DFT results

1. (101) IrRh2Al3 surface (P4/mmm), 11.3 Å slab: r²SCAN DOS within ~0.2 eV of EF 0.270 states/eV per atom
2. (001) VNbO4 surface (C2/m), 6.2 Å slab: HSE06 ionisation energy 5.55 eV